First-principles data

Task: estimate the r2SCAN result for Pd at the Si position (PdSi) in α-quartz SiO2.
Answer: Q_Bader(Pd), q = +2 1.65 e, Q_Bader(Pd), q = 0 1.49 e, Q_Bader(Pd), q = -1 1.32 e, Q_Bader(Pd), q = -3 0.53 e and Q_Bader(Pd), q = -4 0.00 e